Compound  Symmetry  System  Functional  Remark  Result
monoclinic zirconium(IV) oxide  -  magnesium dopant on a zirconium site neighboring an oxygen-site vacancy, most favourable atomic arrangement for each defect charge  DD-r2SCAN  not checked against measurements  lowest principal value of the elastic dipole (positive if it expands the crystal) (charge -2, Fermi level at the valence band top) -4.9 eV; middle principal value of the elastic dipole (positive if it expands the crystal) (charge -2, Fermi level at the valence band top) -2.3 eV; highest principal value of the elastic dipole (positive if it expands the crystal) (charge -2, Fermi level at the valence band top) 6.6 eV
corundum (aluminum(III) oxide)  -  chromium dopant on an aluminum site, most favourable atomic arrangement for each defect charge  HSE06  the supercell may bias an open shell's anisotropy; not checked against measurements  lowest principal value of the elastic dipole (positive if it expands the crystal) (charge +1, Fermi level at the valence band top) 0.2 eV; middle principal value of the elastic dipole (positive if it expands the crystal) (charge +1, Fermi level at the valence band top) 0.2 eV; highest principal value of the elastic dipole (positive if it expands the crystal) (charge +1, Fermi level at the valence band top) 8.1 eV
MnP-type NiSi  Pnma  Ru on Ni's site next to a vacancy of Ni, in the lowest form on its migration path  r2SCAN  a rival form or path lies close; not checked against measurements  lowest principal value of the elastic dipole (positive if it expands the crystal) -2.5 eV; middle principal value of the elastic dipole (positive if it expands the crystal) 0.7 eV; highest principal value of the elastic dipole (positive if it expands the crystal) 4.1 eV
C  Fd-3m  vacancy of C next to interstitial H, in its lowest form at each charge  r2SCAN  -  lowest principal value of the elastic dipole (positive if it expands the crystal) (charge 0) 1.8 eV; middle principal value of the elastic dipole (positive if it expands the crystal) (charge 0) 7.6 eV; highest principal value of the elastic dipole (positive if it expands the crystal) (charge 0) 11.3 eV
quartz (silicon(IV) oxide)  P3<sub>2</sub>21, trigonal  iridium dopant on a silicon site, most favourable atomic arrangement for each defect charge  DD-r2SCAN  the supercell may bias an open shell's anisotropy; not checked against measurements  lowest principal value of the elastic dipole (positive if it expands the crystal) (charge 0) 0.2 eV; middle principal value of the elastic dipole (positive if it expands the crystal) (charge 0) 7.3 eV; highest principal value of the elastic dipole (positive if it expands the crystal) (charge 0) 17.5 eV
cubic yttrium sesquioxide  -  oxygen-site vacancy neighboring an yttrium-site vacancy, most favourable atomic arrangement for each defect charge  DD-r2SCAN  not checked against measurements  lowest principal value of the elastic dipole (positive if it expands the crystal) (charge -1, Fermi level at the valence band top) -0.5 eV; middle principal value of the elastic dipole (positive if it expands the crystal) (charge -1, Fermi level at the valence band top) 10.1 eV; highest principal value of the elastic dipole (positive if it expands the crystal) (charge -1, Fermi level at the valence band top) 11.2 eV
InGaZnO<sub>4</sub> (indium gallium zinc oxide)  P2/m, monoclinic  oxygen-site vacancy neighboring an oxygen-site vacancy, cation-ordered phase, lowest-total-energy configuration at each defect charge  r2SCAN  not checked against measurements  lowest principal value of the elastic dipole (positive if it expands the crystal) (charge 0) -18.2 eV; middle principal value of the elastic dipole (positive if it expands the crystal) (charge 0) -16.9 eV; highest principal value of the elastic dipole (positive if it expands the crystal) (charge 0) -8.6 eV
Si (elemental silicon)  -  rhodium interstitial, most favourable atomic arrangement for each defect charge  HSE06  -  lowest principal value of the elastic dipole (positive if it expands the crystal) (charge -1, Fermi level at the valence band top) 2.4 eV; middle principal value of the elastic dipole (positive if it expands the crystal) (charge -1, Fermi level at the valence band top) 3.6 eV; highest principal value of the elastic dipole (positive if it expands the crystal) (charge -1, Fermi level at the valence band top) 3.6 eV
monoclinic hafnium(IV) oxide  P2<sub>1</sub>/c, monoclinic  aluminum dopant on a hafnium site neighboring an oxygen-site vacancy, most favourable atomic arrangement for each defect charge  HSE06  not checked against measurements  lowest principal value of the elastic dipole (positive if it expands the crystal) (charge -1, Fermi level at the valence band top) -14.7 eV; middle principal value of the elastic dipole (positive if it expands the crystal) (charge -1, Fermi level at the valence band top) -6.1 eV; highest principal value of the elastic dipole (positive if it expands the crystal) (charge -1, Fermi level at the valence band top) -3.1 eV
3C-carborundum  F-43m, cubic  boron dopant on a carbon site neighboring a phosphorus dopant on a silicon site, most favourable atomic arrangement for each defect charge  DD-r2SCAN  not checked against measurements  lowest principal value of the elastic dipole (positive if it expands the crystal) (charge 0) 3.5 eV; middle principal value of the elastic dipole (positive if it expands the crystal) (charge 0) 3.5 eV; highest principal value of the elastic dipole (positive if it expands the crystal) (charge 0) 3.8 eV
AlN (aluminium nitride)  -  boron dopant on an aluminum site neighboring a magnesium dopant on an aluminum site, most favourable atomic arrangement for each defect charge  HSE06  not checked against measurements  lowest principal value of the elastic dipole (positive if it expands the crystal) (charge -1, Fermi level at the valence band top) -13.7 eV; middle principal value of the elastic dipole (positive if it expands the crystal) (charge -1, Fermi level at the valence band top) -4.1 eV; highest principal value of the elastic dipole (positive if it expands the crystal) (charge -1, Fermi level at the valence band top) -1.8 eV
cubic scandium sesquioxide  -  carbon dopant on an oxygen site neighboring an oxygen-site vacancy, in the energetically most favorable arrangement on its migration route  PBEsol  a rival form or path lies close; not checked against measurements  lowest principal value of the elastic dipole (positive if it expands the crystal) (charge 0) -9.7 eV; middle principal value of the elastic dipole (positive if it expands the crystal) (charge 0) 1.4 eV; highest principal value of the elastic dipole (positive if it expands the crystal) (charge 0) 5.7 eV
ordered Hf<sub>0.5</sub>Zr<sub>0.5</sub>O<sub>2</sub>  Pc, monoclinic  platinum dopant on a hafnium site, atomically ordered alloy, global-minimum geometry for each charge state q  HSE06  not checked against measurements  lowest principal value of the elastic dipole (positive if it expands the crystal) (charge 0) -3.5 eV; middle principal value of the elastic dipole (positive if it expands the crystal) (charge 0) 1.8 eV; highest principal value of the elastic dipole (positive if it expands the crystal) (charge 0) 9.1 eV
β-Ga2O3  C2/m  C on O's site next to C on O's site, in its lowest form at each charge  r2SCAN  the supercell may bias an open shell's anisotropy; not checked against measurements  lowest principal value of the elastic dipole (positive if it expands the crystal) (charge -1, Fermi level at the valence band top) 0.2 eV; middle principal value of the elastic dipole (positive if it expands the crystal) (charge -1, Fermi level at the valence band top) 11.9 eV; highest principal value of the elastic dipole (positive if it expands the crystal) (charge -1, Fermi level at the valence band top) 13.3 eV
α-moly disilicide  -  hafnium dopant on a molybdenum site  r2SCAN  not checked against measurements  lowest principal value of the elastic dipole (positive if it expands the crystal) 7.0 eV; middle principal value of the elastic dipole (positive if it expands the crystal) 7.0 eV; highest principal value of the elastic dipole (positive if it expands the crystal) 14.9 eV
GaN (gallium mononitride)  -  lithium interstitial, most favourable atomic arrangement for each defect charge  HSE06  not checked against measurements  lowest principal value of the elastic dipole (positive if it expands the crystal) (charge +1, Fermi level at the valence band top) 4.3 eV; middle principal value of the elastic dipole (positive if it expands the crystal) (charge +1, Fermi level at the valence band top) 7.1 eV; highest principal value of the elastic dipole (positive if it expands the crystal) (charge +1, Fermi level at the valence band top) 7.1 eV